DFT results

Task: estimate the r2SCAN meta-GGA result for the (010) surface of PbZrO3 (Amm2) (ending in O over PbZrO).
Answer: outward displacement of the outermost O atoms relative to the slab centre 0.51 Å

Q: What does r2SCAN meta-GGA give for the (131) surface of Sc6GeS5 (C2/m) (ending in Sc6GeS5 over Sc6GeS5)?
A: The outward displacement of the outermost Sc atoms relative to the slab centre is -0.18 Å, the outward displacement of the outermost S atoms relative to the slab centre is 0.08 Å and the outward displacement of the outermost Ge atoms relative to the slab centre is 0.28 Å.

Q: What does r2SCAN+rVV10 give for the (100) Bi3InSe8Sn2 surface (#12) (Sn-terminated, with 2 Se beneath)?
A: The outward displacement of the outermost Sn atoms relative to the slab centre is -0.28 Å.

Task: estimate the r2SCAN meta-GGA result for the (10-10) D019 MoRh3 surface (terminated by 2 Rh, with MoRh beneath).
Answer: outward displacement of the outermost Rh atoms relative to the slab centre -0.08 Å

Q: What does r2SCAN+rVV10 give for the (31-2) ordered SrSe0.2S0.8 surface (#12) (Sr5SeS4-terminated, with Sr5SeS4 beneath)?
A: The outward displacement of the outermost Sr atoms relative to the slab centre is -0.06 Å, the outward displacement of the outermost S atoms relative to the slab centre is -0.02 Å and the outward displacement of the outermost Se atoms relative to the slab centre is 0.11 Å.

Task: estimate the r2SCAN+rVV10 result for the (001) surface of C5H5CoN5O3 (P-1) (ending in H over HO).
Answer: outward displacement of the outermost H atoms relative to the slab centre -0.17 Å

Q: What does r2SCAN+U+rVV10 give for the (001) Cl7CsTi2 surface (#11) (CsCl3-terminated, with Ti2Cl beneath)?
A: The outward displacement of the outermost Cl atoms relative to the slab centre is 0.05 Å and the outward displacement of the outermost Cs atoms relative to the slab centre is -0.26 Å.

Q: What does r2SCAN meta-GGA give for the (01-12) surface of Ca3WO6 (R-3) (ending in CaO2 over Ca)?
A: The outward displacement of the outermost O atoms relative to the slab centre is -0.04 Å and the outward displacement of the outermost Ca atoms relative to the slab centre is -0.31 Å.

Task: estimate the r2SCAN meta-GGA result for the (01-1) surface of SrBi2B4O10 (P-1) (ending in O over O and Bi).
Answer: outward displacement of the outermost O atoms relative to the slab centre -0.08 Å

Task: estimate the r2SCAN meta-GGA result for the (0001) Nb4S8Ti surface (#194) (terminated by half a layer of Ti, with 4 S beneath).
Answer: outward displacement of the outermost Ti atoms relative to the slab centre -0.14 Å

Task: estimate the r2SCAN+rVV10 result for the (011) AuCsTe surface (#51) (Te-terminated, with Cs beneath).
Answer: outward displacement of the outermost Te atoms relative to the slab centre -0.08 Å

Q: What does r2SCAN meta-GGA give for the (0001) F6TiTl2 surface (#164) (Tl-terminated, with 3 F beneath)?
A: The outward displacement of the outermost Tl atoms relative to the slab centre is -0.26 Å.